DFT results

## cadmium selenide, (110)-oriented slab, slab thickness of about 13 Å
GGA-PBE results
ionization potential: 5.71 eV

## Al3CuPtTi (space group Amm2, No. 38)
GGA-PBEsol results
average volume per atom: 14.4 Å³ per atom

## CuK5Sb2 (space group R-3m, No. 166), Ge_Sb, +1.2% biaxial strain in the (0001) plane (indexed on the ordered cell), 1 in 8
GGA-PBEsol results
M_tot per cell: 1 Bohr magnetons
largest atomic spin magnetic moment: 0.111 Bohr magnetons

## Ni4MoTi (space group C2/m, No. 12), (110) surface, t_film = 5.0 Å
GGA-PBEsol results
work function: 4.50 eV

## Mg2Zn3O5 (space group C2/m), N substituting for O (site 1 of 3), 1 in 15
GGA-PBEsol results
remark: doubtful: it includes the strain energy of another functional's geometry
substitution energy: 4.64 eV

## B12P6As3BiSb2 (space group Pm, No. 6)
GGA-PBEsol results
heat of formation: 0.00 eV atom⁻¹

## SnGeSeTe (space group Pm, No. 6), Te_Sn⁰ (next to 2 Se and 1 Te), 32-atom host supercell
r2SCANh results
calculated largest eigenvalue gap in the neighborhood of the Fermi level: 0.524 eV
calculated E_gap (HOMO-LUMO): 0.524 eV

## AlInScYN4 (space group Pm, No. 6)
PBEsol0 results
calculated E_gap: 2.74 eV

## tetragonal stannous fluoride, (001) surface, t_film = 10.3 Å
GGA-PBEsol results
calculated minimum direct energy gap: 2.813 eV

## SnMoSe4 (space group P-6m2), As substituting for Se (next to 3 Mo), 1 in 16
PBE+D3(BJ) results
substitution energy: 0.92 eV

## Ga2AlN3 (space group Cm), neutral N vacancy (site 3 of 6), 36-atom cell
B3LYP results
remark: doubtful
M_tot per cell: 0.250 Bohr magnetons
largest atomic spin magnetic moment: 0.020 Bohr magnetons

## ordered AlP0.75As0.25 (space group Pm, No. 6), V_Al⁰ (site 8 of 8), 32-atom host supercell
GGA-PBEsol results
average displacement of first-nearest-neighbor atoms away from the defect site: -0.141 angstrom
max. displacement of host atoms: 0.370 angstrom

## strontianite (SrCO3) (space group Pnma), (001) surface, 12.6 Å film
GGA-PBEsol results
average nearest-neighbour interatomic distance: 1.537 angstrom
slab thickness between the outermost nuclei: 11.21 angstrom
closest atom–atom distance: 1.282 angstrom

## GeSiN2O (space group P21, No. 4), (001) surface, t_film = 9.7 Å
GGA-PBE results
calculated E_gap: 2.52 eV

## WNbS4 (space group Pm, No. 6), ultrathin sheet, 1-layer-thick film
SevenNet-l3i5 (machine-learned potential) results
remark: doubtful: it includes the strain energy of another functional's geometry
heat of formation: -0.92 eV atom⁻¹

## ordered As2S1.5Se1.5 (space group Cm, No. 8), ultrathin sheet, number of layers: 2
HSE06@PBE results
remark: doubtful
ionization potential: 5.64 eV

## MnVP (space group P4/nmm, No. 129), (100) surface, t_film = 8.7 Å
GGA-PBE results
remark: doubtful
E_surf: 2.08 J/m²

## Hg3Ca3As2P (space group P-62m, No. 189)
PBE+D3 results
remark: doubtful: it includes the strain energy of another functional's geometry
heat of formation: -0.60 eV atom⁻¹

## ZnCdBe2Te3Se (space group Cm, No. 8), (010) surface, t_film = 10.3 Å
HSE06@PBE results
calculated E_gap: 2.72 eV

## In6Au3CuCo2 (space group P2/m, No. 10)
GGA-PBE results
average distance from Co to its 10 nearest neighbors: 2.798 angstrom
average distance from Cu to its 10 nearest neighbors: 2.801 angstrom

## MoW2 (space group I4/mmm, No. 139), (001) surface, t_film = 4.7 Å
GGA-PBEsol results
average nearest-neighbour interatomic distance: 2.646 angstrom
slab thickness between the outermost nuclei: 2.868 angstrom
closest atom–atom distance: 2.646 angstrom

## ordered SnS1.5Se0.5 (space group Cm, No. 8), ultrathin sheet, number of layers: 2
PBE+D3(BJ) results
remark: doubtful
ionization potential: 6.12 eV

## Ti4CN3 (space group C2/m)
rev-vdW-DF2 results
electronic DOS in a window of about ±0.2 eV centered on the Fermi energy: 0.367 states/eV per atom

## Al3Cu2Ni (space group P-3m1, No. 164)
GGA-PBEsol results
heat of formation: -0.37 eV atom⁻¹

## Si2CGe (space group R3m, No. 160)
PBE+D3(BJ) results
lattice parameter a: 3.498 angstrom
c-axis length: 35.26 angstrom

## PbGeSSe (space group Pmn21, No. 31), (100) surface, t_film = 10.2 Å
GGA-PBEsol results
average nearest-neighbour interatomic distance: 2.594 angstrom
slab thickness between the outermost nuclei: 8.097 angstrom
closest atom–atom distance: 2.303 angstrom

## Ba2SnO4 (space group I4/mmm)
GGA-PBEsol results
calculated minimum direct energy gap: 2.693 eV

## ordered PbTe0.5S0.5 (space group P4/mmm, No. 123)
WC results
enthalpy of mixing ΔH_mix from the Fm-3m end members PbS and PbTe: 90.16 meV per atom

## LiSbTe2 (space group R-3m, No. 166), (11-20) surface, t_film = 6.4 Å
PBE+D3(BJ) results
work function: 4.25 eV

## GeSi2C2Sn (space group P3m1)
GGA-PBEsol results
electronic DOS in a window of about ±0.4 eV centered on the Fermi energy: 0.126 states/eV per atom

## ordered Sn0.25Si0.75 (space group R3m, No. 160), P_Si (next to 4 Si), 1 of 21 replaced
SCAN results
remark: doubtful: the moment doesn't fit the electron count, so bands are partly filled on this k-mesh
M_tot per cell: 0.555 Bohr magnetons
largest atomic spin magnetic moment: 0.023 Bohr magnetons

## chalcopyrite copper aluminum disulfide, (110) surface, t_film = 9.4 Å
GGA-PBEsol results
remark: doubtful: it includes the strain energy of another functional's geometry
E_surf: 0.59 J/m²